DFT results

crystal & space group & system & functional & remark & result \\
\hline
cubic CrRuFeGa & F$\bar{4}$3m & - & WC & - & volume per atom 12 Å³/atom \\
monoclinic NaLi$_3$H$_4$Se$_4$ & P2 & - & r2SCAN & - & volume per atom 20 Å³/atom \\
monoclinic C$_2$As$_2$F$_{12}$N$_2$Te$_4$ & P2$_1$/c & - & r2SCAN+D3(BJ) & doubtful & CBM effective mass 2.73 mₑ \\
ZrPt2S6 & C2/m & - & vdW-DF-cx & doubtful: it includes the strain energy of another functional's geometry & enthalpy of formation -0.9 eV per atom \\
tetragonal MgHgZn$_2$S$_4$ & I$\bar{4}$2m & - & PBEsol & - & CBM effective mass 0.17 mₑ \\
trigonal PdAu$_5$Ga$_2$Bi$_2$ & P3m1 & - & LDA & - & DOS near E$_F$ (about ±0.2 eV) 0.350 states/eV per atom \\
Ti2Nb2NiAl7 & Imm2 & - & r2SCAN & - & DOS near E$_F$ (about ±0.4 eV) 0.530 states/eV per atom \\
Pd3InSn2 & P-6m2 & - & PBEsol+DMFT & - & largest lasting magnetic moment of any d shell in the paramagnetic regime 0.022 Bohr magnetons; largest instantaneous d-electron local moment 0.685 Bohr magnetons; mass enhancement factor 1.012 \\
orthorhombic CoNi$_3$Al$_4$ & Pmmm & +2% biaxial strain in the (100) plane, other dimensions held & r2SCAN & - & average distance from each atom to its closest neighbor 2.491 Å; shortest Al–X distance (X in the first shell) 2.484 Å; maximum first-shell Al–neighbour separation r$_{max}$ 2.525 Å \\
tetragonal Au$_4$MnTe$_4$ & I$\bar{4}$2m & - & PBEsol & - & DOS near E$_F$ (about ±0.2 eV) 0.416 states/eV per atom; spin polarization P close to the Fermi level 28.87 %; modulus of rigidity (Hill average) 6.14 GPa; Young's modulus (Voigt–Reuss–Hill average) 17.83 GPa; single-crystal elastic constant C11 65.42 GPa; single-crystal elastic constant C12 51.43 GPa \\
BiTaO4 & Cmcm & - & PBEsol & - & strong-absorption edge at α = 10 × 10⁴ cm⁻¹ 3.895 eV; power reflection coefficient at 589 nm 15.57 %; optical constant n at 589 nm 2.304; k at 589 nm 0.000; optical constant n at 193 nm 2.433; k at 193 nm 1.320 \\
Sc4Se3Te3 & R-3m & -0.75% biaxial strain in the (0001) plane & r2SCAN+D3(BJ) & - & volume per atom 27 Å³/atom \\
Ca2PbBiO6 & R3 & -1.5% biaxial strain in the (10-10) plane, other dimensions held & MACE-MPA-0 (machine-learned potential) & - & energy difference ΔE with respect to the unstrained lattice 4.891 meV atom⁻¹; mean in-plane stress σ$_∥$ (positive = tensile) -3.623 GPa \\
tetragonal CoPtNi$_2$Si$_4$ & I4mm & -1.2% biaxial strain in the (001) plane & HISS & - & volume per atom 12 Å³/atom \\
tetragonal Li$_2$CdSiS$_4$ & I$\bar{4}$2m & - & PET-MAD-S 1.6 (machine-learned potential) & - & modulus of rigidity (Hill average) 20.09 GPa; Young's modulus (Voigt–Reuss–Hill average) 52.53 GPa; single-crystal elastic constant C11 69.65 GPa; single-crystal elastic constant C12 45.47 GPa; single-crystal elastic constant C13 33.89 GPa; single-crystal elastic constant C33 52.80 GPa \\
TiTaCo3Ir & R3m & - & HSE06 & - & magnetic moment 1.0 μB per atom \\
Cr2NiAu & P4/mmm & -1.2% uniaxial strain along [110] & HSE06 & - & theoretical energy band gap 0.0 eV \\
cubic RuPtNiAl & F$\bar{4}$3m & - & r2SCAN+SOC & doubtful: the average over energy may be far from the value at the Fermi level itself, and can even change the other way & DOS near E$_F$ (about ±0.2 eV) 1.379 states/eV per atom \\
CrRh & Pmma & - & vdW-DF3-opt2 & - & volume per atom 13 Å³/atom \\
rhombohedral Sr$_2$PtLi & R3m & - & PET-MAD-S 1.6 (machine-learned potential) & without LO-TO splitting & maximum zone-center phonon frequency (no LO-TO splitting) 397 cm-1 \\
monoclinic PbGeBr$_4$ & C2 & - & optB88-vdW & - & theoretical minimum direct energy gap 2.462 eV \\
tetragonal Mn$_2$Fe$_3$Pd$_2$ & I4mm & - & PBEsol+DMFT & - & largest lasting magnetic moment of any d shell in the paramagnetic regime 3.347 Bohr magnetons; largest instantaneous d-electron local moment 3.557 Bohr magnetons \\
In3Sc2N5 & C2/m & +2% uniaxial strain along [001] & AK13 & - & CBM effective mass 0.22 mₑ \\
MnPt3Ni4 & P4/mmm & -0.5% biaxial strain in the (001) plane & r2SCAN & not the ground state & magnetic moment 1.0 μB per atom \\
tetragonal magnesium antimonate & P$\bar{4}$2$_1$m & - & PBEsol & - & bulk modulus K 160 GPa \\
triclinic C$_4$H$_5$N$_3$O$_5$ & P$\bar{1}$ & at 3 GPa & rVV10 & doubtful & hole conductivity effective mass (directional harmonic mean) 2.958 mₑ \\
tetragonal CoNiGa$_2$ & P4mm & - & r2SCAN & doubtful: the cells may be in different spin or electronic states, so their differences needn't come from the stated change & DOS near E$_F$ (about ±0.4 eV) 0.488 states/eV per atom; total energy with respect to the P4/mmm configuration with 11% unlike-atom pairs 12.78 meV atom⁻¹ \\
monoclinic Ba$_3$Ga$_4$Ge$_2$ & C2/m & +1.5% biaxial strain in the (001) plane & r2SCAN & doubtful & shortest Ba–X distance (X in the first shell) 3.555 Å \\
Cu4GeTe5 & R-3m & - & optB88-vdW & doubtful & DOS near E$_F$ (about ±0.2 eV) 0.565 states/eV per atom \\
orthorhombic CaIrGaSn & Cmc2$_1$ & at 1 GPa & r2SCAN & - & DOS near E$_F$ (about ±0.2 eV) 0.448 states/eV per atom \\
La2PdHgSb2O2 & P-4m2 & - & PBEsol & - & enthalpy of formation -1.8 eV per atom \\
rhombohedral ZnInPS & R3m & - & CAM-B3LYP & - & theoretical minimum direct energy gap 4.391 eV \\